DFT results

According to HSE, the silicon–hydrogen complex (Si(N)–H(i)) in beta-Si3N4 (lowest formation energy configuration for each q) (remark: the pair may not be bound; not checked against measurements) has an Ω_rel for q = -2 with EF at the valence-band maximum of 12.1 Å³, a ΔV_rel (q = -2, EF = EC) of 7.7 Å³, a strain derivative of the defect formation energy, dE_f/dε, for biaxial tension in the (001) plane, q = -2, EF at the VBM of -184 meV/%, a strain sensitivity of the defect formation energy under [100] uniaxial tensile stress, signed minimum over orientations (q = -2, Fermi level at VBM) of -219 meV/% and an upper limit over orientations of the formation energy vs. tensile strain slope, uniaxial stress along [100], charge -2, Fermi energy at the valence band edge of 151 meV/%.
According to PBE0-D3(BJ)//ωB97X-D3(BJ), gaseous W(OH)4 (name: tetrahydroxotungsten) (remark: not checked against measurements) has an ionisation energy (vertical) of 7.16 eV, an adiabatic ionization energy of 6.46 eV, an adiabatic electron affinity of 0.64 eV and an anion vertical detachment energy of 1.45 eV.
At the PBE0-D3(BJ)//ωB97X-D3(BJ) level, gaseous CoH2Cl (name: chlorodihydridocobalt) (remark: a ground state's spin is unsure; a species has a lower, rearranged form) shows a quintet-state electronic energy relative to the singlet state of -0.13 eV.
According to LAK on r2SCAN geometries, an O atom (neighbours Ga at 1.90 Å (which has 4 O), Ga at 1.92 Å (4 O), In at 2.17 Å (3 O); 3.79 Å from the defect) at an O vacancy holding one H (charge 0; as H on metal; the missing O was bonded to 2 In and 1 Zn; nearest metals In at 1.8 Å, Zn at 2.0 Å, In at 2.2 Å, In at 3.5 Å and Ga at 3.5 Å) in amorphous phase of In-Ga-Zn-O with 4:2:3 cation stoichiometry (remark: a learned potential made the glass; it may ionize in a larger cell; this form is never the stable one in HSE06) has a spin-up minus spin-down s-electron count in the atomic PAW sphere of 0.004 electrons and a np↑ − np↓ within the atomic PAW sphere of 0.041 electrons.